formula, case, functional, remark, result
bare (0001) surface of α-Al₂O₃, "Al atom (bonded to 3 N, and to 3 O of the surface) of intact adsorbed Al(NMe2)3, adsorbed at an areal density of 0.73/nm²", HSE06 ΔSCF on r²SCAN+rVV10 geometries, "its lab check passed, but had no case like this; partly dissociated, with a bond stretched by over 18%; its calibration, in a metal, may not carry over", "Al 2p3/2 core-level binding energy (CLBE, from the surface's pre-adsorption vacuum level, aligned to one measured peak) 79.78 eV"
adsorbate-free Al(111), "surface Al atom (bonded to H and 8 Al; 0.3 Å above the adsorbate-free surface's top heavy atom) beside the adsorbed product of the step SiH4 → SiH3* + H*, adsorbed at an areal density of 0.91/nm²", RPBE ΔSCF on r²SCAN+rVV10 geometries, "its lab check passed, but had no case like this; the product may have lower forms", "Al 2p3/2 BE (vs. E_F, one-point calibration to experiment) 72.48 eV; Al 2p3/2 core-level shift with respect to the substrate line -0.16 eV"